Task: estimate the PBEsol on HSE06 geometries result for In(Ga)–V(Ga) in wurtzite GaN (charge -1, spin 1, about Cs symmetry, nucleus: Ga with 4 N at 1.92 to 1.95 Å, 1.93 Å from the atom with the most spin, mean of 2 alike) (remark: the isotropic part lacks core polarization).
Answer: A_iso(⁶⁹Ga) -38.9 MHz and axial hyperfine coupling constant b of ⁶⁹Ga (with A∥ = a + 2b) 1.65 MHz

Task: estimate the r2SCAN on HSE06 geometries result for Mg on Ga's site next to Mg on Ga's site in β-Ga2O3 in C2/m (charge +1, spin 3/2, on the Ga site with 6 O at a mean 2.00 Å and the Ga site with 6 O at a mean 2.00 Å, about C1 symmetry, nucleus: Ga with 4 O at 1.80 to 1.91 Å, 1.91 Å from the atom with the most spin) (remark: the isotropic part lacks core polarization; in a test radical the isotropic part was over 25% off the all-electron value).
Answer: A_iso(⁶⁹Ga) -27.6 MHz and axial hyperfine coupling constant b of ⁶⁹Ga (with A∥ = a + 2b) 0.68 MHz

Q: What does DD-PBE0 on HSE06 geometries give for the point defect Cr(Ga) in zincblende GaP (charge 0, spin 3/2, about C3v symmetry, nucleus: Ga with 4 P at 2.36 to 2.38 Å, 3.83 Å from the atom with the most spin, mean of 6 alike) (remark: the isotropic part lacks core polarization)?
A: The A_iso(⁶⁹Ga) is 24.2 MHz and the axial hyperfine coupling constant b of ⁶⁹Ga (with A∥ = a + 2b) is 0.66 MHz.